At the HSE06 level, TaRhPt in P6₃/mmc, hexagonal shows a bulk modulus B_0 of 274 GPa.
According to PBEsol, NiAg3In2 in P2/m has a bulk modulus B_0 of 108 GPa.